Calculated properties

When Hf₂CoAl₄ (Cm) is calculated with PET-OMat-S (machine-learned potential), the bulk modulus K is 103 GPa.

When InGaPSb (P2221) is calculated with PET-MAD-S 1.6 (machine-learned potential), the bulk modulus K is 55 GPa.

When TiNi₇ (P6̄m2) is calculated with r²SCAN, the bulk modulus K is 211 GPa.

When Li₇Nb₁₂S₂₄ (P1̄) is calculated with GGA-PBEsol, the bulk modulus K is 61 GPa.

When B20 PtAl (P2₁3) is calculated with PET-OMat-S (machine-learned potential), the bulk modulus K is 183 GPa.

We ran PET-OMat-S (machine-learned potential) on Cr₂NiSn₃ (Cmmm) (remark: doubtful: the cell is unstable against strain in DFT) and found that its bulk modulus K is 57 GPa.

When NaNi₂Ga (P6₃/mmc) is calculated with HSE, the bulk modulus K is 37 GPa.

We ran r²SCAN on RbYO2 (P63/mmc) (at 10 GPa) and found that its bulk modulus K is 131 GPa.